Calculated properties

the Bethe-Salpeter equation for an X-ray absorption spectrum (on r²SCAN's bands) predicts that CNOF$_5$ (#8) has a X-ray absorption cross section at the first maximum of the nitrogen K edge from the Bethe–Salpeter equation of 8.251 Mb. r²SCAN gives BaIn2Ga2 (I4/mmm) a spectral width of the hyperbolic region of 0.00 eV, a C* value in CIELAB colour space of 5, a L* of 82, a color coordinate a* of -1, a CIE b* of -5 and a plasma energy (minimum over polarisation directions) of 2.81 eV.